Sr₂MnTeO₆ (space group I4/m, no. 87) by HISS (remark: not the ground state) -> computed bandgap energy 3.05 eV
NaAg₂AsO₄ (space group I-42m, no. 121), (100) facet, 12.3 Å film by PBEsol -> electron affinity χ 5.31 eV